Calculated properties

isolated slab with 8 metal-atom layers built from bulk ferroelectric Pca21 HfO2 in the (101) orientation, c-axis polarization, 3 HF added to each side of the slab, in-plane cell area 36 Å² by r²SCAN+rVV10 (remark: not checked against measurements; it may have no barrier to the lower form; sensitive to the arrangement of H; only metastable; the k-mesh can miss a band edge) → electron affinity from the bulk CBM at the positive polar surface 1.63 eV, electron affinity χ of the negatively poled surface, referenced to the bulk conduction band minimum 3.69 eV